DFT results

gas-phase dissociative electron attachment e⁻ + Se(OH)(OiPr) → Se(OH) + OiPr⁻ by CCSD(T)//ωB97X-D3(BJ) (remark: not checked against measurements) → thermochemical threshold energy at 0 K 0.78 eV
the gas-phase dissociative electron attachment e⁻ + PtCl(CO)2 → Pt(CO)2⁻ + Cl by r²SCAN-D4//ωB97X-D3(BJ) (remark: not checked against measurements) → thermochemical threshold energy at 0 K 1.12 eV
the gas-phase dissociative electron attachment e⁻ + GeMe(CF3) → Ge(CF3) + CH3⁻ by CCSD(T)//ωB97X-D3(BJ) (remark: not checked against measurements) → thermochemical threshold energy at 0 K 2.78 eV
gas-phase dissociative attachment (e + HCOOH → OH + HCO⁻), parent molecule: formic acid by CCSD(T)//ωB97X-D3(BJ) (remark: not checked against measurements) → thermochemical threshold energy at 0 K 4.30 eV